Task: estimate the r2SCAN result for Cd1 Hg1 Se1 Te3 Zn2 in Cm, #8 ((001) plane strained biaxially by +1%).
Answer: lowest zone-center optical phonon frequency (negative if imaginary) 23.54 cm⁻¹

Q: What does PBEsol give for Al2NP in Pmc21 (at 12 GPa)?
A: The lowest zone-center optical phonon frequency (negative if imaginary) is 107.9 cm⁻¹, the directionally averaged lattice thermal conductivity κ_L at 300 K is 45.77 W/(m·K) and the average lattice thermal conductivity of the isotopically pure crystal at 300 K is 45.77 W/(m·K).

Task: estimate the HISS result for Hf4 N1 in Cmmm, #65.
Answer: lowest zone-center optical phonon frequency (negative if imaginary) 38.18 cm⁻¹

Task: estimate the PBEsol result for Ca1 In1 Li1 Y1 in F-43m, #216.
Answer: lowest zone-center optical phonon frequency (negative if imaginary) 114.3 cm⁻¹